θ-CuAl2 in I4/mcm, Ga_Al center by DFT (PBEsol) (remark: not checked against measurements) -> relaxation volume 0.4 Å³, slope of the formation energy with tensile biaxial strain in the (001) plane -3 meV/%, slope of the formation energy with tensile strain under uniaxial stress along [100] -1 meV/%
Al3Sc in Pm-3m, one P atom captured by the Sc monovacancy, 8 Al and 1 Sc around the phosphorus atom by DFT (r2SCAN) (remark: rough, from a coarse k-mesh) -> relaxation volume 4.1 Å³
m-HfO2, N_O–Va_O center, most stable geometry for each charge state by DD-r2SCAN (remark: not checked against measurements) -> relaxation volume (charge 0) 0.7 Å³
TiSi2 in Fddd, Ga_Ti center, a < b < c axis setting by DFT (r2SCAN) -> relaxation volume (192-site supercell) 3.3 Å³, distance from the defect atom to the nearest Si atom 2.63 Å, Bader charge of the Ga defect atom 0.25 e